Calculated properties

Ru on the Si site at the (113) twin boundary in C54 TiSi2, substituting for Si 1.2 Å from the boundary plane, one solute atom per 0.72 nm², with a the shortest axis and c the longest by DFT (r2SCAN) (remark: not checked against measurements) -> impurity segregation energy with respect to a substitutional lattice site in bulk TiSi2 (negative if bound) -1.68 eV